When CaPd9Sn2 in P4/mmm is calculated with r2SCAN, the formation enthalpy is -0.50 eV atom⁻¹.